First-principles data

- OH-terminated amorphous HfO$_2$ (6.7 OH nm⁻²), reaction O-H* + Ru(tmm)(CO)3 → O-Ru(CO)3(tmm·H)* (Ru(tmm)(CO)3 = tricarbonyl(trimethylenemethane)ruthenium), in-plane cell area 1.19 nm²: r²SCAN+rVV10 (remark: one patch of a glass that a learned potential made) length of the new H-C bond in the product 1.09 Å, length of the new Ru-O bond in the product 2.10 Å